{"compound": "gaseous InH3(PH3)⁺", "system": "doublet, in loosely held pieces, cation of: trihydrido(phosphine)indium", "method": "ωB97X-D3(BJ)", "closest In-H distance [Å]": 1.732, "In–P distance [Å]": 2.694}
{"compound": "Si at the Σ3(110) twist GB in bcc Mo", "system": "occupying Mo lattice sites, 2.37 solutes per nm²", "method": "PBEsol + Landauer transport", "remark": "the same calculation in r2SCAN missed its lab check on pure metals' clean boundaries; may not be converged", "ΔγGB (specific resistance change from the clean GB) [fΩ m²]": 0.167, "specific resistance [fΩ m²]": 0.908, "mean electron reflection probability [%]": 52.1, "conductance per area from the Landauer formula [×10¹⁵ S/m²]": 0.5736}
{"compound": "amorphous Ta2O5 with 4.7 OH per nm²", "system": "reaction Ru(tmm)(CO)3 → Ru(tmm)(CO)2* + CO (Ru(tmm)(CO)3 = tricarbonyl(trimethylenemethane)ruthenium) at a full inhibitor layer of aniline (bound by aniline + OH* → C6H6N* + H2O; 3.9 per nm²), 1.27 nm² cell, gas at 10 Pa", "method": "transition-state theory on rev-vdW-DF2//r2SCAN+rVV10", "remark": "not checked against measurements; from a constrained structure, not a true saddle; one patch of a glass that a learned potential made; the slab has a lower form; with estimated vibrations", "log10 of the first-order rate constant for reaction of the adsorbed species, in s⁻¹, at 250 °C": -28.1}
{"compound": "GeH₄ adsorbed on the (0001) face of β-Si₃N₄ carrying 6.0 × 10¹⁴ cm⁻² OH and 6.0 × 10¹⁴ cm⁻² NH", "system": "non-dissociative adsorption, θ = 0.67 nm⁻²", "method": "r2SCAN+rVV10", "remark": "the surface is metastable, as it has a lower form", "total Bader charge summed over the adsorbate atoms, net of nuclear charge [e]": 0.03, "vacuum level shift ΔE_vac due to adsorption [eV]": -0.11}